| crystal | space group | system | method | orientationally averaged effective hole mass (harmonic average) [m_0] |
|---|---|---|---|---|
| Rb6SbPTe8 | Amm2 | - | r2SCAN meta-GGA | 1.465 |
| SbNbC2 | - | 2D form | PBE+SOC | 0.676 |